Calculations on the band of the antisymmetric N-H stretch of NH2 bonded to Si (4 modes per cell) at the reacting site before the step N-H* + HfCl4 → N-HfCl3* + HCl on (2×1)-reconstructed Si(100) surface with each dimer capped by one NH2 and one H and all NH2 on the same side of the row (cell area 1.2 nm²) with GGA-PBEsol (remark: not checked against measurements) yield a surface-normal component of the infrared intensity per cell of 3.8 km/mol.
Calculations on the band of the antisymmetric Mo-Cl stretch of Cl bonded to Mo (the lower in wavenumber of 2 such; one mode per cell) at the reacting site before the step O-MoCl4* + H2O + H2O → O-MoCl3(OH)* + HCl + H2O (earlier: MoCl5 binds at O-H and loses Cl as HCl) on α-cristobalite SiO2(101) with 4.9 single silanols per nm² (1.6 nm² cell) with rev-vdW-DF2 (remark: not checked against measurements; less sure, as it couples to atoms that were held) yield a surface-normal component of the infrared intensity per cell of 5.8 km/mol.
Calculations on the band of the symmetric N-C stretch of CH3 bonded to N (mixed with the rock of CH3 bonded to N; 2 modes per cell) at the reacting site after the step N-H* + HfCp(NMe2)3 → N-Hf(C5H5)(NMe2)2* + HNMe2 on β-Si3N4(0001) (NH2: 6.0 nm⁻², NH: 6.0 nm⁻²) (cell area 1.5 nm²) with r²SCAN+rVV10 (remark: not checked against measurements; the product may have lower forms) yield a surface-normal component of the infrared intensity per cell of 10 km/mol.